First-principles data

Sr2Zn3GaSn4 (#115) | DFT-r2SCAN (remark: elastically unstable) | elastic constant (C11): 59.7 GPa | elastic constant (C12): 63.0 GPa | elastic constant (C13): 31.9 GPa | elastic constant (C33): 97.4 GPa | elastic constant (C44): 32.5 GPa | elastic constant (C66): 21.0 GPa
NdNi9Si2 (#141) | DFT-r2SCAN | elastic constant (C11): 302 GPa | elastic constant (C12): 134 GPa | elastic constant (C13): 125 GPa | elastic constant (C33): 304 GPa | elastic constant (C44): 82.7 GPa | elastic constant (C66): 86.1 GPa
Y4CO3 (P2/c) | DFT-r2SCAN | elastic constant (C44): 110 GPa | elastic constant (C55): 108 GPa | elastic constant (C66): 98.4 GPa | elastic constant (C15): -17.2 GPa | elastic constant (C25): 10.4 GPa | elastic constant (C35): -2.2 GPa
La4RuAg (F-43m) | DFT-r2SCAN | elastic constant (C11): 61.5 GPa | elastic constant (C12): 42.6 GPa | elastic constant (C44): 9.0 GPa
Fe5Ni2Ir (I4/mmm) | DFT-r2SCAN | elastic constant (C11): 287 GPa | elastic constant (C12): 125 GPa | elastic constant (C13): 180 GPa | elastic constant (C33): 245 GPa | elastic constant (C44): 114 GPa | elastic constant (C66): 92.5 GPa
MgHgS2 (Cm) | DFT-r2SCAN | elastic constant (C11): 92.8 GPa | elastic constant (C12): 39.5 GPa | elastic constant (C13): 43.8 GPa | elastic constant (C22): 89.3 GPa | elastic constant (C23): 49.3 GPa | elastic constant (C33): 79.4 GPa
Ba2InZrS5 (Cmc21) | r²SCAN+rVV10 | elastic constant (C11): 85.4 GPa | elastic constant (C12): 26.9 GPa | elastic constant (C13): 41.8 GPa | elastic constant (C22): 61.6 GPa | elastic constant (C23): 32.3 GPa | elastic constant (C33): 78.4 GPa
C12H14N2OS (#2) | r²SCAN+rVV10 | elastic constant (C45): -1.4 GPa | elastic constant (C46): 0.3 GPa | elastic constant (C56): 2.6 GPa
KCa7Si3O12F3 (#159) | DFT-r2SCAN | elastic constant (C11): 178 GPa | elastic constant (C12): 66.7 GPa | elastic constant (C13): 53.4 GPa | elastic constant (C33): 141 GPa | elastic constant (C44): 52.5 GPa | elastic constant (C15): 0.6 GPa
LiCeGe2 (Pnma) | DFT-r2SCAN | elastic constant (C11): 71.4 GPa | elastic constant (C12): 36.9 GPa | elastic constant (C13): 32.0 GPa | elastic constant (C22): 142 GPa | elastic constant (C23): 29.9 GPa | elastic constant (C33): 120 GPa
CaAgAl2 (#166) | DFT-r2SCAN | elastic constant (C11): 125 GPa | elastic constant (C12): 39.7 GPa | elastic constant (C13): 39.0 GPa | elastic constant (C33): 146 GPa | elastic constant (C44): 43.5 GPa | elastic constant (C14): -2.8 GPa
ThCr2Si2-type BaZn2As2 | DFT-r2SCAN | elastic constant (C11): 126 GPa | elastic constant (C12): 15.8 GPa | elastic constant (C13): 28.5 GPa | elastic constant (C33): 95.3 GPa | elastic constant (C44): 18.7 GPa | elastic constant (C66): 21.7 GPa
YAu2Zn5 (#71) | DFT-r2SCAN | elastic constant (C11): 100 GPa | elastic constant (C12): 84.0 GPa | elastic constant (C13): 84.9 GPa | elastic constant (C22): 124 GPa | elastic constant (C23): 88.1 GPa | elastic constant (C33): 170 GPa
BaCu2Zn2 (#15) | DFT-r2SCAN | elastic constant (C46): 7.7 GPa
C6H5N2Cl (#2) | r²SCAN+rVV10 | elastic constant (C44): 6.5 GPa | elastic constant (C55): 7.3 GPa | elastic constant (C66): 5.8 GPa | elastic constant (C14): 1.1 GPa | elastic constant (C15): 4.4 GPa | elastic constant (C16): -4.9 GPa
Ba2Sr2La2Cu6O13 (#42) | DFT-r2SCAN | elastic constant (C11): 222 GPa | elastic constant (C12): 95.3 GPa | elastic constant (C13): 63.0 GPa | elastic constant (C22): 207 GPa | elastic constant (C23): 58.9 GPa | elastic constant (C33): 159 GPa
Cu2CrS4 (P-42m) | r²SCAN+rVV10 | elastic constant (C11): 119 GPa | elastic constant (C12): 18.1 GPa | elastic constant (C13): 9.4 GPa | elastic constant (C33): 34.5 GPa | elastic constant (C44): 8.4 GPa | elastic constant (C66): 19.9 GPa
Ta3WB4 (#6) | DFT-r2SCAN | elastic constant (C46): -1.9 GPa
Ba3Ga4Al4 (#71) | DFT-r2SCAN | elastic constant (C44): 39.8 GPa | elastic constant (C55): 41.6 GPa | elastic constant (C66): 33.0 GPa
Sr2NpVO6 (#14) | DFT-r2SCAN | elastic constant (C11): 235 GPa | elastic constant (C12): 117 GPa | elastic constant (C13): 111 GPa | elastic constant (C22): 226 GPa | elastic constant (C23): 98.4 GPa | elastic constant (C33): 243 GPa
Y4Mg3Ag10 (Cmce) | DFT-r2SCAN | elastic constant (C11): 103 GPa | elastic constant (C12): 62.0 GPa | elastic constant (C13): 64.1 GPa | elastic constant (C22): 115 GPa | elastic constant (C23): 58.8 GPa | elastic constant (C33): 114 GPa
Cu2GaAlS4 (#82) | DFT-r2SCAN | elastic constant (C11): 118 GPa | elastic constant (C12): 69.3 GPa | elastic constant (C13): 72.0 GPa | elastic constant (C33): 121 GPa | elastic constant (C44): 53.5 GPa | elastic constant (C66): 53.4 GPa
Sr2BiNiO6 (#14) | r²SCAN+U | elastic constant (C46): 7.6 GPa
Th3Al2 (#127) | DFT-r2SCAN | elastic constant (C11): 115 GPa | elastic constant (C12): 60.0 GPa | elastic constant (C13): 48.7 GPa | elastic constant (C33): 74.1 GPa | elastic constant (C44): 51.0 GPa | elastic constant (C66): 41.3 GPa